Task: estimate the vdW-DF3-opt1 result for TiMoPt2Al4 in Pmm2.
Answer: density of states within about 0.4 eV of the Fermi level 0.720 states/eV per atom

Q: What does r²SCAN give for the (112̄0) facet of magnesium nickel oxide Mg₂NiO₃ in #164 (7.5 Å film)?
A: The surface energy is 2.4 J/m2.

Task: estimate the r²SCAN result for the (101̄0) facet of rubidium manganese mercury chloride Rb₂MnHgCl₆ in #148 (8.4 Å film) (remark: not the ground state).
Answer: electron affinity 3.7 eV

Q: What does r²SCAN give for Ga at the Ta position (14-fold site) in tantalum selenide Ta₂Se in #129 (1 in 16)?
A: The density of states within about 0.4 eV of the Fermi level is 0.526 states/eV per atom.

Q: What does HSE06 give for Cd at the Ta position in lanthanum tantalum oxide LaTaO₄ in #36 (1 in 4)?
A: The mean distance from the doped site to its 6 nearest neighbours is 2.256 Å and the change in volume per atom is -0.332 %.

Task: estimate the r²SCAN+SOC result for Hf₃NbCN₂(010) in #44 (11.3 Å film).
Answer: density of states within about 0.2 eV of the Fermi level 0.450 states/eV per atom

Q: What does PBEsol give for the (100) facet of calcium tin selenide CaSn₄Se₆ in #35 (8.7 Å film)?
A: The mean distance to the nearest neighbour is 2.773 Å, the distance between the film's outermost nuclei is 6.748 Å and the shortest distance between two atoms is 2.663 Å.

Task: estimate the HSE06 result for Ga₂BP₃(010) in #8 (16.3 Å film) (remark: doubtful: it includes the strain energy of another functional's geometry).
Answer: surface energy 0.9 J/m2

Task: estimate the PBEsol result for the V-Pd compound V₂Pd₅ in #15.
Answer: volume 14 Å³/atom

Task: estimate the r²SCAN result for B at the Cu position in Cu₃AsS₄ in #215 (1 in 12).
Answer: substitution energy 0.1 eV

Task: estimate the MEAM (force field) result for CoCu7 in P21/m.
Answer: lowest optical phonon at the zone centre (negative if imaginary) 42.48 cm⁻¹

Task: estimate the optB86b-vdW result for a neutral P interstitial in Hf₄Bi₂AsP in #164 (32-atom cell).
Answer: density of states within about 0.4 eV of the Fermi level 0.354 states/eV per atom

Q: What does r²SCAN give for the Ba-Sr-Ca-Mg compound Ba₁₂Sr₁₀CaMg in #12?
A: The theoretical band gap is 0.0 eV.

Q: What does r²SCAN+rVV10 give for Mn substituting for Cr in beta-Cr2N in P-31m (1 in 18) (remark: doubtful)?
A: The spin polarisation near the Fermi level is 3.03 % and the largest spin moment on one atom is 3.111 μB.

Q: What does rev-vdW-DF2 give for Ru2Ag3AuO10 in Pmm2?
A: The density of states within about 0.4 eV of the Fermi level is 0.323 states/eV per atom, the spin polarisation near the Fermi level is -6.50 %, the largest spin moment on one atom is 0.164 μB and the energy of mixing from RuAg2O5 and RuAu2O5 in the I4mm structure is -21.03 meV/atom.

Q: What does MACE-MPA-0 (machine-learned potential) give for Al₃PAs₂(100) in #119 (6.0 Å film)?
A: The surface energy is 0.7 J/m2.

Task: estimate the PBEsol result for Ga3AlAs2Sb2 in Cm.
Answer: formation energy -0.2 eV/atom

Task: estimate the HSE12s result for the Ir-Ru-Rh-Pt compound IrRuRh₃Pt₂ in #8.
Answer: density of states within about 0.4 eV of the Fermi level 0.858 states/eV per atom and energy of mixing from Ru2Rh3Pt2 and Ir2Rh3Pt2 in the C2/m structure -6.595 meV/atom

Task: estimate the PBEsol result for the vanadium selenide V₂Se₃ in #8.
Answer: bulk modulus 74 GPa

Q: What does r²SCAN give for antiperovskite Sr₃SnO in #221?
A: The formation energy is -1.7 eV/atom.

Task: estimate the r²SCAN result for a neutral F monovacancy in a sheet of Ti₂CF₂ (45-atom cell) (remark: doubtful).
Answer: work function 4.5 eV

Task: estimate the r²SCAN+D3(BJ)-ATM result for a neutral Mo vacancy (site 3 of 4) in W11Mo5 in Pm (32-atom cell).
Answer: density of states within about 0.4 eV of the Fermi level 0.469 states/eV per atom

Task: estimate the r²SCAN result for a neutral Ni monovacancy (next to 6 Ga and 4 Ni) in Sc-Ni-Ga compound ScNi₅Ga₇ in #5 (26-atom cell).
Answer: mean outward shift of the defect site's first shell of neighbours -0.043 Å and largest shift of a host atom 0.096 Å

Q: What does MACE-MPA-0 (machine-learned potential) give for Sn substituting for Ti in TiPdTe4 in P-3m1 (1 in 4) (remark: doubtful: it includes the strain energy of another functional's geometry)?
A: The substitution energy is 1.5 eV.

Task: estimate the HSE06 result for the (110) facet of Mg-Zr-Ru-Rh compound MgZrRuRh in #216 (8.9 Å film).
Answer: density of states within about 0.2 eV of the Fermi level 0.460 states/eV per atom

Task: estimate the r²SCAN+SOC result for Ga at the Zn position in Ca-Mg-Zn-Al compound CaMgZn₂Al₂ in #164 (1 in 12).
Answer: density of states within about 0.4 eV of the Fermi level 0.341 states/eV per atom

Task: estimate the r²SCAN result for a neutral F vacancy in Cs2TcF6 in P-3m1 (27-atom cell).
Answer: mean outward shift of the defect site's first shell of neighbours -0.017 Å and largest shift of a host atom 0.277 Å

Q: What does LDA give for the (110) facet of strontium technetium oxide SrTcO₃ in #12 (10.4 Å film) (remark: doubtful: it includes the strain energy of another functional's geometry)?
A: The surface energy is 0.9 J/m2.

Q: What does r²SCAN give for Pb₄SSe₃ in #123?
A: The lattice constant a is 4.332 Å and the lattice constant c is 12.28 Å.

Q: What does r²SCAN give for Pd at the Nb position in WC-type NbN (1 in 18)?
A: The density of states within about 0.4 eV of the Fermi level is 0.162 states/eV per atom.

Q: What does HSE06 give for the (001) surface of LaAlGe2 in Cmcm (9.4 Å film)?
A: The theoretical band gap is 0.0 eV.

Task: estimate the PBEsol result for the niobium molybdenum fluoride NbMoF₆ in #123 (remark: doubtful).
Answer: magnetic moment 0.1 μB/atom